DFT results

Compound, Theory, Work of separation [J/m²], Shortest distance across [Å], Interface dipole [eV]
"orthorhombic LaFeO3 (001) with a cubic NaCl (110) overlayer, lattice match 2", r²SCAN+rVV10, 0.896, 2.48, 0.161